DFT results

Compound; System; Functional; Remark; Result
reaction Mo(CH2CHCH2)Cp(CO)2* → Mo(CH2CHCH)Cp(CO)2* + H* on Mo(110) precovered with 9.1 NH per nm²; 1.75 nm² cell; RPBE//rev-vdW-DF2; "the layer has a lower arrangement that the search missed; the layer rearranges into a higher form than its reference, and a lower one may exist; the reactant is unbound in this method, so this means little"; forward barrier E_a,fwd, referenced to the adsorbed reactant 1.10 eV
elementary step *Al(CH3CH(CH2)CH3)(acac) → *Al(CH3CH(CH2)CH3) + *acac on the Al/Ru termination of RuAl(110); acac: acetylacetonate; RPBE//rev-vdW-DF2; DFT didn't follow the whole path; forward barrier E_a,fwd, referenced to the adsorbed reactant 0.73 eV
the reaction Ir(acac)(CO)2* → Ir(CH3C(O)CC(CH3)O)(CO)2* + H* on Ir(211) precovered with 5.5 H per nm²; 1.82 nm² cell, acac: acetylacetonate; rev-vdW-DF2; "this method missed its lab check on clean surfaces' barriers; an adsorbed state may be short-lived; the barrier may be far too high, as the path may not begin at the reactant's lowest pose"; forward barrier E_a,fwd, referenced to the adsorbed reactant 0.70 eV
CH3CH2OH* dissociation into CH3CH2O* + H* on the Rh(111) surface at an acac coverage of 1.9 nm⁻²; 1.57 nm² cell, acac: acetylacetonate; optB88-vdW//rev-vdW-DF2; "the same calculation in rev-vdW-DF2 missed its lab check on clean surfaces' barriers; the barrier may be too high, as the path starts above the reactants' lowest state"; "forward barrier E_a,fwd, referenced to the adsorbed reactant 1.03 eV; transition-state energy relative to the separately adsorbed products 0.85 eV"
α-H elimination from adsorbed CpRu(CO)2(C2H5) to CpRu(CO)2(CHCH3)* + H* on Ru(0001) precovered with 5.0 C2H5/nm²; 1.59 nm² cell; RPBE//rev-vdW-DF2; "the layer rearranges into a higher form than its reference, and a lower one may exist; the search may have missed a lower arrangement of the layer; the reactant is unbound in this method, so this means little"; forward barrier E_a,fwd, referenced to the adsorbed reactant 0.69 eV
splitting of SiFCH3* into CH3* + SiF* on the mixed cobalt/silicon-terminated CoSi2(110) surface; -; r2SCAN+rVV10//rev-vdW-DF2; the same calculation in rev-vdW-DF2 missed its lab check; forward barrier E_a,fwd, referenced to the adsorbed reactant 0.94 eV
reaction Al(C2H5)2(hfac)* → Al(C2H5)2* + hfac* on Al/Cu-terminated θ-CuAl2(101); hfac: hexafluoroacetylacetonate; RPBE//rev-vdW-DF2; "the path may rise further; only an estimate, as no saddle converged; the reactant is unbound in this method, so this means little"; forward barrier E_a,fwd, referenced to the adsorbed reactant 1.06 eV